Computed values

vdW-DF2 predicts that the methanol/Mo(110) adsorption system with a clean substrate surface (intact molecule, surface coverage 0.89 nm^-2) (remark: at best metastable, as a reacted form is lower in r2SCAN+rVV10) has a shortest O_ads–Mo_surf bond distance of 2.36 angstrom.